Q: What does DFT-r2SCAN give for Co3Pt3NiSn (#38)?
A: The ρ_calc is 14.04 g/cc, the ⟨dNN⟩ is 2.571 Å, the cell parameter a is 3.684 Å, the lattice parameter b is 7.573 Å, the c-axis length is 7.968 Å and the average nearest-neighbor distance at the 12-coordinate Co site is 2.688 Å.

Q: What does DFT-r2SCAN give for Nb5Cu2 (#139)?
A: The ρ_calc is 8.575 g/cc, the ⟨dNN⟩ is 2.724 Å, the cell parameter a is 3.285 Å, the c-axis length is 21.23 Å and the average nearest-neighbor distance at the 14-coordinate Cu site is 2.877 Å.